DFT results

formula; symmetry; system; theory; valence band maximum below the vacuum level [eV]
Ga4NP2As(010) surface; Cm, no. 8; 5.6 Å thick film; DFT (LDA); 5.51
K2BF6(010) surface; Cm, no. 8; 10.4 Å thick film; DFT-r2SCAN; 6.98
MgPbS2; R-3m; (11-20) surface, 7.8 Å film; DFT (LDA); 5.34
Ba2AuN(11-20) surface; R-3m, no. 166; 10.0 Å thick film; DFT-PBEsol; 2.62